Computed values

harmonic transition-state theory on RPBE//rev-vdW-DF2 predicts that the reaction Ru(PhEt)(chd)* → Ru(cyclo[C(CHCH3)CHCHCHCHCH])(chd)* + H* on Ru(0001) precovered with 7.5 CO per nm² (1.59 nm² cell, PhEt: ethylbenzene, chd: 1,3-cyclohexadiene) (remark: the barrier may be too high, as the path starts above the reactants' lowest state; any barrier to entering the layer is left out; may be too fast, as any rise to the separated fragments isn't counted) has a log10 of the probability of reaction per impinging gas molecule at 300 °C, provided the layer does not block it of -29.3.

harmonic transition-state theory on r2SCAN+rVV10//rev-vdW-DF2 predicts that the reaction Ir(MeCp)(chd)* → Ir(chd)* + (MeCp)* on Ir(111) precovered with 5.6 CO per nm² (1.61 nm² cell, chd: 1,3-cyclohexadiene) (remark: the same calculation in rev-vdW-DF2 missed its lab check on clean surfaces' barriers; any barrier to entering the layer is left out; DFT didn't follow the whole path) has a log10 of the probability of reaction per impinging gas molecule at 300 °C, provided the layer does not block it of -1.6.

harmonic transition-state theory on RPBE//rev-vdW-DF2 predicts that N2 dissociation (N2* → 2 N*) on Rh(211) with 9.4 preadsorbed NH per nm² (slab area 1.07 × 10⁻¹⁴ cm² per cell) (remark: the barrier may be too high, as the path starts above the reactants' lowest state; the layer rearranges into a higher form than its reference, and a lower one may exist) has a log10 of the probability of reaction per impinging gas molecule at 300 °C, provided the layer does not block it of -34.5.

harmonic transition-state theory on rev-vdW-DF2 gives the elementary step N2H4* → NH2NH* + H* on CH2CHCH2-covered Mo(321) with 2.7 preadsorbed CH2CHCH2 per nm² (slab area 1.11 × 10⁻¹⁴ cm² per cell) (remark: this method missed its lab check on clean surfaces' barriers; any barrier to entering the layer is left out) a log10 of the probability of reaction per impinging gas molecule at 300 °C, provided the layer does not block it of 0.0.